Simulation summary

crystal, symmetry, case, theory, frequency ω at which the normalized cumulative κL of 100 nm grains reaches 50% [1/cm], frequency ω at which the normalized cumulative κL of 100 nm grains reaches 90% [1/cm]
CaB4O7, Pmn21, calculated at 600 K, r²SCAN, 269, 737
Ba3Sc2H2O5, I4/mmm, calculated at 600 K, r²SCAN, 62, 331
Ba2Mn2O5, Pbam, calculated at 600 K, r²SCAN+U, 74, 264
Sr4SnO6, R-3c, at 600 K, r²SCAN, 69, 248
Ca3AlP3, Cmce, calculated at 300 K, r²SCAN, 66, 174
MgMn(CO3)2, R-3, calculated at 300 K, r²SCAN+U, 121, 256
Ba3YRhO6, R-3c, calculated at 600 K, r²SCAN, 71, 235
BaCoNb2O8, P-1, calculated at 300 K, r²SCAN+U, 69, 541
ZnMnInS4, Imma, calculated at 300 K, r²SCAN, 54, 166
Cd2SnSiP4, I-4, calculated at 300 K, r²SCAN, 51, 103
Ca2VO3, P-3m1, at 600 K, r²SCAN+U, 179, 297
CaSeO4, I41/a, at 600 K, r²SCAN, 93, 235